CuCrO4 (Cmcm)
functional: r2SCAN+U, with HSE06's ε∞
static dielectric constant: 7.7

CaTi2O4 (Cmcm)
functional: r2SCAN, for the best-conducting or the mean polarisation
lowest plasmon energy ħω_p (highest-conductivity or averaged polarization): 2.22 eV

In3Sn (Pm-3m)
functional: r²SCAN
V/N: 26.5 Å^3/atom

Ta4ReSi3 (I4/mcm)
functional: r²SCAN
frequency shift per unit pressure of the highest Gamma-point phonon: 3.13 cm⁻¹ per GPa
mode Grüneisen parameter of the highest-frequency zone-center phonon: 1.59
pressure derivative of the highest Raman-active phonon frequency: 3.13 cm⁻¹ per GPa
minimum Grüneisen parameter of zone-center modes above 50 cm⁻¹: 1.40
B (hydrostatic compression): 244 GPa
ω_max(Γ) without LO-TO splitting: 479 cm-1

LiYVWO6 (R3)
functional: r2SCAN+U
D_calc: 6.22 g/cm³
energy above the convex hull of competing phases: 102 meV per atom

CuPdO2 (I4122), temperature: 300
functional: HSE
remark: without scattering by spins
phonon thermal conductivity in the direction of highest conductivity at 300 K from HSE06 Boltzmann transport calculations: 77.71 W/m·K
isotropic average of κl at 300 K in the absence of isotopic disorder (HSE06 Boltzmann transport calculation): 80.93 W/m·K
κ_lat (a axis, 300 K, HSE06 BTE): 77.71 W/m·K
κph,b (300 K, HSE06 BTE): 77.71 W/m·K
lattice thermal conductivity along the c axis at 300 K (BTE, HSE06): 71.92 W/m·K

Ru2TiGe (Fm-3m)
functional: r2SCAN+rVV10
bulk elastic modulus: 257 GPa

BeAlB4 (P6/mmm)
functional: r2SCAN, from the Fermi surface
average unscreened plasma frequency: 8.43 eV